compound, space group, method, result
Ba6As3N, R-3, r2SCAN+rVV10, atomic volume 38.0 Å3/atom
InSnSe2, No. 166, r2SCAN+rVV10, C11 79.1 GPa; C12 42.9 GPa; C13 50.5 GPa; C33 77.6 GPa; C44 30.1 GPa; C14 11.0 GPa
CaY2Te2Se2, P2/m, r2SCAN+SOC, SOC-induced split-off energy of the valence band 0.66 eV; VB spin splitting 0.00 meV; spin-splitting parameter α of the valence band 0.00 eV Å; spin splitting Δ_CB 0.00 meV; SOC-induced spin-splitting parameter α (conduction band) 0.00 eV Å
Ba2Ni3Ge2, Pmma, r²SCAN, plasma frequency ω_p 2.36 eV; Fermi-surface rms average of v_F 2.87 ×10⁵ m/s; ρ_0 × λ 27.9 ×10⁻¹⁶ Ω m²; smallest intraband plasma frequency 1.28 eV; maximum plasma frequency 3.03 eV; resistivity × MFP along the best axis 17.7 ×10⁻¹⁶ Ω m²
LaFeSi, P4/nmm, r²SCAN, (ρλ)_max (worst transport axis) 32.9 ×10⁻¹⁶ Ω m²
orthorhombic SiP, No. 36, r2SCAN+rVV10, hole effective mass along c 0.71 mₑ; a-axis hole effective mass 1.5 mₑ; effective mass of holes in the b direction 2.0 mₑ
CrF5, No. 19, r2SCAN+U+rVV10, mean Bader charge on chromium atoms 2.48 e; mean Bader charge on fluorine atoms -0.50 e
HfNbMo6, No. 38, r²SCAN, (ρλ)_max (worst transport axis) 9.32 ×10⁻¹⁶ Ω m²
Mg4PdAgAu2, No. 166, r²SCAN, (ρλ)_max (worst transport axis) 15.5 ×10⁻¹⁶ Ω m²
Zr3NiAu2Al3, No. 189, r²SCAN, rigidity modulus 70.3 GPa; tensile modulus 182 GPa; Poisson's ratio 0.29; D_calc 8.44 g/cm^3; modulus of hydrostatic compression 146 GPa; Ranganathan–Ostoja-Starzewski anisotropy index 0.70
Sc2CoNi, No. 123, r²SCAN, atomic volume 15.7 Å3/atom
Zr6RuO, No. 2, r²SCAN, density of states at the Fermi energy 0.47 per eV per atom